Computed values

Formula	Symmetry	Method	Remark	Result
K2Co(H2P2O7)2·2H2O	P-1	r2SCAN+U	-	mean Bader charge (K) 0.91 e; mean Bader charge (Co) 1.50 e; mean Bader charge (H) 0.66 e; mean Bader charge (P) 3.87 e; mean Bader charge (O) -1.50 e
Hf3V2Ga3	P63/mcm	DFT (r2SCAN)	-	states at the Fermi level 0.35 per eV per atom
GaIn₄IrLa	P4/mmm, No. 123	DFT (r2SCAN)	-	nearest neighbours (Ir–In) 2.76 Å; nearest neighbours (In–Ga) 3.28 Å; nearest neighbours (La–In) 3.28 Å
CaGaZn₁₁	C2/m, No. 12	DFT (r2SCAN)	-	nearest neighbours (Zn–Zn) 2.54 Å; nearest neighbours (Zn–Ga) 2.59 Å; nearest neighbours (Ca–Zn) 3.14 Å
Ra3P2S8	P-3m1	r2SCAN+rVV10	-	mean Bader charge (Ra) 1.57 e; mean Bader charge (P) 1.69 e; mean Bader charge (S) -1.01 e
Ti5Pd4Cu	Pmmm	DFT (r2SCAN)	metallic, and in good metals electrons carry most of the heat	bulk over shear modulus 2.63; longitudinal sound speed 5.45 km/s; transverse sound speed 2.74 km/s; mean sound speed 3.07 km/s; Debye temperature 369 K; minimum lattice thermal conductivity 0.99 W/(m K)
InIrZn	Pmmm, No. 47	DFT (r2SCAN)	-	width of hyperbolic range 0.00 eV; mean interband ε2 from 800 to 2500 nm 2.9
Cr₂Mn	I4/mmm, No. 139	DFT (r2SCAN)	metallic, and in good metals electrons carry most of the heat	bulk over shear modulus 1.11; longitudinal sound speed 5.66 km/s; transverse sound speed 3.62 km/s; mean sound speed 3.97 km/s; Debye temperature 493 K; minimum lattice thermal conductivity 1.2 W/(m K)
B₂GdIr₃	P6/mmm, No. 191	DFT (r2SCAN)	-	mean Bader basin volume (Gd) 15.5 Å³; mean Bader basin volume (Ir) 17.2 Å³; mean Bader basin volume (B) 6.7 Å³
NiPdPt₂	R3̄m, No. 166	DFT (r2SCAN)	-	states at the Fermi level per eV per atom of its element (Ni 3d) 0.31; states at the Fermi level per eV per atom of its element (Pd 4d) 0.63; states at the Fermi level per eV per atom of its element (Pt 5d) 0.55
Ag₈BaSe₆	R3̄, No. 148	r2SCAN+rVV10	-	electrons per atom (filled shells, Ag 4d) 9.8; band centre from the Fermi level (filled shells, Ag 4d) -3.83 eV; electrons per atom (filled shells, Ba 5p) 6.0; band centre from the Fermi level (filled shells, Ba 5p) -12.44 eV; electrons per atom (filled shells, Se 4p) 4.8; band centre from the Fermi level (filled shells, Se 4p) -2.24 eV
FMnO₃Sr₂	P4/nmm, No. 129	r2SCAN+U	-	gap slope with pressure 15.7 meV/GPa; computed gap slope with log volume -1.81 eV; computed least direct gap slope with log volume -1.82 eV; log moment slope with log volume 0.21; hydrostatic bulk modulus 116 GPa